{"compound": "Hf-substituted In2O3 (Ia-3, 6.25% of the In sublattice, dopant concentration 1.9×10²¹ cm⁻³)", "system": "r2SCAN cell dimensions of the dopant-free crystal, periodic neutral dopants on 6-coordinate sites with O ligands, local point group 2, spin-orbit effects excluded", "method": "TASK on r2SCAN geometries", "remark": "not checked against measurements; another form is close in energy, and other methods may prefer it", "band velocity relative to the undoped band's (corrected for the array's band folding, at the Fermi surface)": 0.96, "spectral weight kept by the unfolded band (at the Fermi surface) [%]": 95, "share of the band on Hf (at the Fermi surface) [%]": 1.8, "share of the band on the replaced atom before doping (at the Fermi surface) [%]": 3.3}
{"compound": "unsupported (101) nanosheet comprising 12 cationic layers of orthorhombic Pca21-Hf0.5Zr0.5O2", "system": "P along c, Hf and Zr ordered on alternate planes, F⁻ adsorption on the positive side and F-for-O substitution on the negative side, 1 of each per 37 Å²", "method": "r2SCAN+rVV10", "remark": "not checked against measurements", "surface stress along the cell's 5.04 Å edge (positive if tensile) [N/m]": 0.43, "surface stress perpendicular to the cell's 5.04 Å edge (positive if tensile) [N/m]": 5.30, "magnitude of the shear surface stress along the cell's 5.04 Å edge [N/m]": 0.41}